Calculated properties

compound, symmetry, system, functional, result
W3MoN6, "P6_3/mcm, No. 193", "face: (0 0 1), rich: N", DFT-PBEsol, surface energy of the lowest termination of (001) at the N-rich limit 1.90 J/m²
Zr2AsN2, "P-3m1, No. 164", "face: (0 0 1), rich: N", DFT (r2SCAN), surface energy of the lowest termination of (001) at the N-rich limit 1.24 J/m²; work function of the lowest termination of (001) at the N-rich limit 5.18 eV
Ti2AuN, "P6_3/mmc, No. 194", "face: (0 0 1), rich: N", DFT (r2SCAN), surface energy of the lowest termination of (001) at the N-rich limit 1.26 J/m²; work function of the lowest termination of (001) at the N-rich limit 4.23 eV